Computed values

When the H-F pair (H(i)–F(O)) in hafnon (hafnium silicate) (charge 0, C1 symmetry, local vibrational mode: the 2nd highest of 4, a bend or wag of H across its bond to Si) is calculated with PBEsol at r2SCAN's lattice, the harmonic mode frequency ω (96-site supercell, Brillouin zone sampled at one point) is 1313 cm⁻¹.
When F on the As site (F(As)) in zincblende aluminum arsenide (No. 216) (under the most favourable growth conditions for the dopant, Δμ_F = -5.17 eV and Δμ_As = -1.25 eV relative to the elemental phases) is calculated with r2SCAN with HSE06 band edges (remark: an unsure finite-size correction; not checked against measurements), the formation energy at the VBM for charge state -3 is 10.08 eV.
We ran HSE06-D3(BJ)//r2SCAN+rVV10 on the reaction Ru(tmm)(CO)3 → Ru(tmm)(CO)2* + CO (Ru(tmm)(CO)3 = tricarbonyl(trimethylenemethane)ruthenium) on amorphous Al2O3 slab terminated by 7.2 F per nm² (A = 1.11 nm² per cell) (remark: not checked against measurements; one patch of a glass that a learned potential made; the slab has a lower form) and found that its final-state energy with products adsorbed, relative to reactants at infinite separation is 0.35 eV, its ΔE, separated reactants → separated products is 0.51 eV and its energy of desorption of the volatile product is 0.17 eV.
We ran r2SCAN+rVV10 on the band of the skeletal bend at C bonded to two C and Si (mixed with the C-C stretch of CH bonded to two C; Si-C stretch of C bonded to two C and Si; one mode per cell) at the reacting site after the step O-H* + SiPh(OMe)3 → O-SiPh(OMe)2* + MeOH on amorphous SiO2 with 4.1 OH per nm² (1.5 nm² cell) (remark: not checked against measurements; one small patch, and a learned potential made the glass; the product may have lower forms) and found that its infrared intensity per cell for polarization perpendicular to the surface is 14 km/mol.
When CF3COOH adsorbed on bare W(110) surface (A = 1.13 nm² per cell) is calculated with optB88-vdW//r2SCAN+rVV10 (remark: not checked against measurements), the molecular adsorption energy (negative if bound) is -2.20 eV.
When the reaction Mo(N(CH3)2)4(NH)* → Mo(N(CH3)2)4* + NH* on Mo/N-terminated β-Mo2N(001) is calculated with r2SCAN+rVV10//rev-vdW-DF2 (remark: the same calculation in rev-vdW-DF2 missed its lab check), the energy barrier for the surface reaction from the adsorbed initial state is 1.20 eV.
When the reaction CCC* → C2* + C* on Rh(111) is calculated with harmonic transition-state theory on RPBE//rev-vdW-DF2 (remark: the barrier may be too low, as DFT didn't follow the whole path), the decadic logarithm of the forward rate coefficient in s⁻¹ at 200 °C is 0.7, the decadic logarithm of the forward rate coefficient in s⁻¹ at 300 °C is 2.8, the decadic logarithm of the forward rate coefficient in s⁻¹ at 400 °C is 4.4 and the log10(k_rev/s⁻¹) at 300 °C, per site at unit coverages is 1.0.
We ran r²SCAN on the (20-23)[1-210] symmetric tilt grain boundary of hcp Ru (remark: this method missed its lab check) and found that its grain-boundary energy γ_GB is 1.743 J m-2 and its interface excess volume per area is 0.27 Å.
We ran ωB97X-D3(BJ) on the exit-channel complex of the gas-phase Rh(CH2CHCH2)3 + SiH2Cl2 → Rh(CH2CHCH2)2Cl + SiH2ClCH2CHCH2 ligand exchange (spin-zero state) and found that its entropy with respect to the infinitely separated reactants (298 K, 1 bar) is -181.3 J/(mol K) and its q_Hirshfeld (first reactant fragment) is 0.33 e.
We ran LC-ωPBE-D3(BJ)/SMD//B3LYP-D4 on the wet chemical oxidation of the Si-Si bond of SiH(SiH3)F-SiH3 (Si cluster model) with aqueous H2O2 (multistep oxidation in 1 M etchant with 3 extra explicit solvent waters) (remark: this method missed its lab check; the change with temperature is unreliable) and found that its log10(k_Eyring/s⁻¹) per bond at 80 °C with 1 mol/L etchant is -1.8.
When bond cleavage in adsorbed C2H5 yielding CH3CH* + H* on the Mo/Si termination of tetragonal MoSi2(110) is calculated with harmonic transition-state theory on optB88-vdW//rev-vdW-DF2 (remark: the same calculation in rev-vdW-DF2 missed its lab check on barriers), the decadic logarithm of the forward rate coefficient in s⁻¹ at 200 °C is 8.1, the decadic logarithm of the forward rate coefficient in s⁻¹ at 300 °C is 9.0, the decadic logarithm of the forward rate coefficient in s⁻¹ at 400 °C is 9.6 and the log10(k_rev/s⁻¹) at 300 °C, per site at unit coverages is 7.4.
We ran r2SCAN+rVV10 on a surface Ti atom (bonded to 5 N, and to Cl of the adsorbate; 0.1 Å below the adsorbate-free surface's top heavy atom; one of 2 alike) beside the adsorbed product of the step HfCl3* → HfCl2* + Cl* (earlier: HfCl4 dissociates at its bond to Cl) on bare TiN (100) substrate (coverage 0.86 × 10¹⁴ cm⁻²) (remark: the product may have lower forms) and found that its min. Ti-N bond distance is 2.04 Å, its largest bond length d(Ti–N) is 2.23 Å and its d(Ti–Cl_ads) is 2.65 Å.
We ran r2SCAN+rVV10 on pristine MgO(100) after adsorption of 11.4 HF/nm² (surface area of 1.41 nm² per cell) (remark: a rebuilt layer, which a real surface needn't reach) and found that its average Bader charge on added H atoms coordinated to 1 O is 0.60 e and its mean H-O bond distance for added H coordinated to 1 O is 0.965 Å.
When interstitial H inside the layer in free-standing monolayer 1T-PtSe2 is calculated with HSE06 (remark: such sites, shapes and spins missed their lab check), the overall spin moment when the charge is +1 is 0.0 μB, the shortest H–Se bond length, charge state +1 is 1.79 Å, the Bader charge of H for the defect in charge state +1 is 0.09 e, the overall spin moment when the charge is 0 is 1 μB, the shortest H–Se bond length, charge state 0 is 1.57 Å and the H height above the top atomic layer in charge state 0 is 0.01 Å.
We ran binary-encounter-Bethe (BEB) theory on Hartree-Fock orbitals with an ωB97M-V threshold on gaseous HfCp(OH) (name: (cyclopentadienyl)(hydroxo)hafnium) (remark: not checked against measurements; Hartree-Fock's electronic state may differ from DFT's; spin-contaminated) and found that its k_iz (Maxwellian, T_e = 2 eV) is 2.2e-15 m³/s, its k_iz (Maxwellian, T_e = 3 eV) is 9.9e-15 m³/s, its k_iz (Maxwellian, T_e = 5 eV) is 4.1e-14 m³/s and its k_iz (Maxwellian, T_e = 10 eV) is 1.5e-13 m³/s.
When lithium tantalate (No. 161) (LiNbO3-type structure, in hydrostatic tension) is calculated with PBEsol, the stress under hydrostatic tension at 0.8% mean linear strain is 2.89 GPa, the stress under hydrostatic tension at 2% mean linear strain is 6.35 GPa, the stress under hydrostatic tension at 4% mean linear strain is 9.32 GPa, the stress under hydrostatic tension at 5% mean linear strain is 9.55 GPa, the stress under hydrostatic tension at 6% mean linear strain is 9.37 GPa and the stress under hydrostatic tension at 7% mean linear strain is 9.04 GPa.
When the gas-phase reaction Zr(SiH3)4 → Zr(SiH3)3 + SiH3 is calculated with a collision-limit estimate on CCSD(T)//PBE0-D3(BJ) (remark: not checked against measurements), the log10 of the upper limit to the high-pressure-limit rate constant (s⁻¹) at 200 °C is -7.5, the log10 of the upper limit to the high-pressure-limit rate constant (s⁻¹) at 300 °C is -3.1 and the log10 of the upper limit to the high-pressure-limit rate constant (s⁻¹) at 400 °C is 0.0.
When the gas-phase reaction GaCl2(OiPr) → GaCl(OiPr) + Cl is calculated with PBE0-D3(BJ), the initial-state Ga-Cl bond length for the ligand that is lost is 2.118 Å, the cumulative Wiberg-Mayer bond order of the leaving ligand to the remaining fragment is 0.96, the relaxed force constant of the dissociating bond is 251 N/m, the Q_Bader(L), L = leaving ligand, reactant geometry is -0.57 e and the bond snapping energy (electronic, unrelaxed fragments) is 415 kJ mol⁻¹.
We ran rev-vdW-DF2 on C interstitial impurity inside a free-standing octahedral (1T) SnS2 monolayer (remark: depends on the cell's size; the same atoms are lower as another defect; not checked against measurements) and found that its binding energy of the free neutral atom to the sheet (positive if bound) is 4.81 eV.
When Mo((CH3)3CN)2(N(CH3)2)2 adsorbed on Mo(321) precovered with 5.4 Al per nm² (in-plane cell area 1.67 nm²) is calculated with r2SCAN+rVV10//rev-vdW-DF2 (remark: the same calculation in rev-vdW-DF2 missed its lab check on clean surfaces), the binding energy to the surface (negative if bound) is -3.42 eV.
When an N dangling bond (backed by two Si) (charge +1; 5.3 Å into the amorphous Si3N4 from the interface; nearest its centre are N at 0.0 Å, N at 1.5 Å and Si at 1.7 Å) in a stack of SiO2 over Si3N4 (model #2) is calculated with PBEsol on HSE06 geometries (remark: atoms' shifts narrowly missed their lab check; one small model of the interface), the defect-induced initial-state Si 2p core-level shift for one atom 3.1 Å from the defect center is 0.62 eV, the defect-induced initial-state N 1s binding-energy shift for one atom 3.4 Å from the defect center (lower-valued of 2 site types at that distance) is 0.63 eV, the defect-induced N 1s core-level binding energy shift (initial-state approximation, single atom at 3.4 Å from the defect centre, higher-valued of 2 groups there) is 0.69 eV and the defect-induced initial-state N 1s core-level shift for one atom 3.7 Å from the defect center is 0.59 eV.
We ran r2SCAN with spin–orbit coupling on CaGa (No. 63) (after r2SCAN structural relaxation, unit cell with a < c < b) (remark: the lattice has imaginary phonons at 295 K in one or more functionals) and found that its ballistic conductance per unit area across the (111) plane is 0.478 ×10¹⁵ S/m².
When a Si atom (in C6H15O3Si; bonded to 3 O, and to N of the surface) of the adsorbed product of the step N-H* + Si(OEt)4 → N-Si(OEt)3* + EtOH on β-Si3N4(0001) surface with 6.0 NH2 and 6.0 NH groups per nm² (coverage 0.67 × 10¹⁴ cm⁻²) is calculated with r2SCAN on r2SCAN+rVV10 geometries (remark: the product may have lower forms), the net Bader charge of the silicon atom in the ground state is 3.17 e, the q_Bader(Si) with the core hole (hole charge included) is 3.33 e and the Bader electron gain ΔN of the adsorbate in response to core ionization (overestimates the transferred charge) is 0.31.
We ran r2SCAN-D4//ωB97X-D3(BJ) on dissociative electron attachment to gas-phase P(NCO)3 forming NCO⁻ and P(NCO)2 (remark: not checked against measurements) and found that its minimum energy thermochemically required for the reaction at 0 K is 0.10 eV.
When one H2O molecule in amorphous hydrogenated silicon carbonitride (a-SiCN:H) containing 21 at.% hydrogen (Si46N32C26H28 model) (one cell's permeation bottleneck, inside a 11 Si/5 C/6 N ring, center 1.71 Å from the nearest original glass atom position, tightest contact 1.60 Å from H to H) is calculated with rev-vdW-DF2 on r2SCAN+rVV10 geometries (remark: not checked against measurements; the glass is a bond-switching model; for the intact gas, which may also react with the glass), the percolation barrier for permeation through the glass, measured from the free gas is 0.08 eV and the migration energy E_m (deepest site to the peak of the lowest-barrier path across the glass) is 1.09 eV.
We ran r²SCAN on an O atom (bonded to 4 Ga; 3.37 Å from the defect) at interstitial H (charge +1; as a hydroxyl; nearest metals Ga at 2.4 Å, Ga at 2.5 Å, Ga at 3.0 Å, Ga at 3.3 Å and Ga at 3.4 Å) in Ga2O3 in the amorphous state (remark: such values missed their lab check; a learned potential made the glass) and found that its electric quadrupole coupling constant C_Q of the O-17 nucleus is 2.49 MHz and its η (EFG) is 0.68.
We ran HSE06 on r2SCAN geometries on an O atom (bonded to 3 Ga; 3.49 Å from the defect) at interstitial H (charge +1; as a hydroxyl; nearest metals Ga at 2.5 Å, In at 2.8 Å, In at 2.9 Å, In at 3.0 Å and In at 3.0 Å) in low-density a-InGaZnO4 (ρ = 4.75 g/cm³) (remark: such values missed their lab check; a learned potential made the glass; includes a lasting rearrangement of the glass) and found that its electric quadrupole coupling constant C_Q of the O-17 nucleus is 4.55 MHz.
We ran r2SCAN+rVV10 on wurtzite GaN with Gd on 33.3% of the cation sites (stress-free, one quasi-random Ga32Gd16N48 cell) and found that its mass density is 6.978 g cm⁻³, its effective polar phonon frequency normal to the c axis is 471 cm⁻¹ and its effective polar phonon frequency along the c axis is 398 cm⁻¹.
When gaseous WSCl (name: chlorosulfidotungsten) is calculated with PBE0-D3(BJ)//ωB97X-D3(BJ) (remark: the doublet is spin-contaminated, so the true gap may differ much), the electronic spin-state splitting E_doublet − E_quartet is 0.56 eV.
When a Ga atom (neighbours O at 1.79, 1.84 and 1.85 Å; H at 1.63 Å; nearest metal In at 3.11 Å; 1.63 Å from the defect) at an O vacancy holding one H (charge +1; as H on metal; the missing O was bonded to 2 In and 1 Ga; nearest metals Ga at 2.0 Å, In at 2.4 Å, In at 2.7 Å, In at 3.1 Å and In at 3.3 Å) in amorphous In-Ga-Zn oxide (In:Ga:Zn = 10:1:1) is calculated with r²SCAN (remark: such values missed their lab check; a learned potential made the glass; the sign means little, as η is near 1), the C_Q(⁷¹Ga) is 8.6 MHz and the η (EFG) is 0.92.
We ran LAK on r2SCAN geometries on a Zn atom (bonded to 5 O at 1.91 to 2.19 Å) in amorphous InGaZnO_x (In/Ga/Zn molar ratio 1/1/4) (pristine, quenched model 3) (remark: such values missed their lab check; a learned potential made the glass) and found that its QCC C_Q for Zn-67 is -16.1 MHz.
We ran PBEsol ΔSCF on r2SCAN geometries on Al on Sn's site next to Nb on Sn's site in rutile SnO2 (P42/mnm) (charge 0, atom: Al with 6 O at 1.91 to 2.09 Å, part of the defect) (remark: such values missed their lab check, which had only other elements) and found that its Al 2p BE shift referenced to the aluminum-on-tin defect with charge -1 is 0.72 eV.